DFT results

Crystal & Space group & System & Theory & Remark & Energy of the lowest plasmon for the best-conducting or the mean polarisation [eV] \\
\hline
Sn$_3$TaS$_8$ & P$\bar{3}$m1 & wavelength: 633, thickness: 200 & PBEsol, for the best-conducting or the mean polarisation & - & 0.80 \\
Cr3GeC & Cmcm & wavelength: 633, thickness: 10 & PBEsol, for the best-conducting or the mean polarisation & above a zero of ε1 at 0.95 eV that is too damped to count & 22.86 \\
HgNbS2 & P-6m2 & - & r2SCAN+rVV10, for the best-conducting or the mean polarisation & - & 1.50 \\
Ni2HgIn9 & P6/mmm & - & r2SCAN, for the best-conducting or the mean polarisation & - & 11.90 \\
Li$_2$Mg$_2$Ga$_5$Al & R3m & - & r2SCAN, for the best-conducting or the mean polarisation & above a zero of ε1 at 0.87 eV that is too damped to count & 13.71 \\
CaZnSi & P63/mmc & - & r2SCAN, for the best-conducting or the mean polarisation & above a zero of ε1 at 0.44 eV that is too damped to count & 13.71 \\
Sr$_2$ZnSiC$_6$ & P$\bar{6}$m2 & - & r2SCAN, for the best-conducting or the mean polarisation & - & 8.00 \\
Mg$_3$AuGa$_5$ & P$\bar{6}$2m & - & r2SCAN, for the best-conducting or the mean polarisation & - & 14.07 \\